First-principles data

Q: What does r²SCAN give for Ca on Zr's site next to Cl on O's site in monoclinic ZrO2 (P21/c) (charge -1, on the O site with 3 Zr at 2.05 to 2.16 Å) (remark: such values missed their lab check, which had only other elements)?
A: The defect-induced change in the 3d binding energy of one zirconium atom 2.8 Å from the center of the defect (initial-state model, relative to the perfect crystal) is -0.17 eV, the defect-induced change in the 3d binding energy of one zirconium atom 2.9 Å from the center of the defect (initial-state model, relative to the perfect crystal) is -0.07 eV, the defect-induced change in the 3d binding energy of one zirconium atom 4.0 Å from the center of the defect (initial-state model, relative to the perfect crystal) is -0.34 eV and the defect-induced change in the 3d binding energy of one zirconium atom 4.2 Å from the center of the defect (initial-state model, relative to the perfect crystal) is -0.32 eV.

Task: estimate the r²SCAN result for the Mg_Hf-La_Hf complex in HZO (Pc) (polar o-phase, (001) planes stacked Hf/Zr/Hf/Zr, q = -1) (remark: such values missed their lab check, which had only other elements).
Answer: defect-induced change in the 3d binding energy of one zirconium atom 3.1 Å from the center of the defect (initial-state model, relative to the perfect crystal) -0.44 eV and defect-induced change in the 3d binding energy of one zirconium atom 3.4 Å from the center of the defect (initial-state model, relative to the perfect crystal) -0.43 eV